Calculated properties

| Formula | Space group | Method | Result |
|---|---|---|---|
| Ni2IrSi | Fmmm | r2SCAN | V_zz at the Ir nucleus -7.92 ×10²¹ V/m²; (V_xx − V_yy)/V_zz at the Ir site 0.56; Ir quadrupolar coupling magnitude 156 MHz; highest Ir NQR frequency 82.0 MHz |
| Sc3Au2Zn | P4/mmm | r2SCAN | V_zz at the Au nucleus -4.56 ×10²¹ V/m²; (V_xx − V_yy)/V_zz at the Au site 0.00; Au quadrupolar coupling magnitude 60.3 MHz; highest Au NQR frequency 30.1 MHz |
| Ba2GaGe | P21/m | r2SCAN | V_zz at the Ga nucleus -3.22 ×10²¹ V/m²; (V_xx − V_yy)/V_zz at the Ga site 0.47; Ga quadrupolar coupling magnitude 13.3 MHz; highest Ga NQR frequency 6.90 MHz; V_zz at the Ge nucleus -5.92 ×10²¹ V/m²; (V_xx − V_yy)/V_zz at the Ge site 0.71 |
| Rh3PtZn4 | R-3m | r2SCAN | V_zz at the Pt nucleus 1.75 ×10²¹ V/m²; (V_xx − V_yy)/V_zz at the Pt site 0.00 |
| Hf2AuSi2 | P4/mbm | r2SCAN | V_zz at the Au nucleus -6.20 ×10²¹ V/m²; (V_xx − V_yy)/V_zz at the Au site 0.00 |
| K5AuO2Br2 | Pbam | r2SCAN+rVV10 | V_zz at the Au nucleus -58.3 ×10²¹ V/m²; (V_xx − V_yy)/V_zz at the Au site 0.08; Au quadrupolar coupling magnitude 771 MHz; highest Au NQR frequency 386 MHz |
| BaAu4Al4 | P42/nmc | r2SCAN | V_zz at the Au nucleus -16.7 ×10²¹ V/m²; (V_xx − V_yy)/V_zz at the Au site 0.01 |
| Sc5Pt2Ga5 | C2/m | r2SCAN | V_zz at the Pt nucleus 27.7 ×10²¹ V/m²; (V_xx − V_yy)/V_zz at the Pt site 0.36 |